formula, space group, functional, enthalpy of formation [eV atom⁻¹]
BiScO4, Cmmm, r2SCAN meta-GGA, -2.14
orthorhombic Ba3ZnS4, Cmc2_1, r2SCAN meta-GGA, -1.92
monoclinic RbAgCdS2, P2_1/c, r2SCAN+rVV10, -0.81
CsRb3PtH4, I4mm, r2SCAN+rVV10, -0.32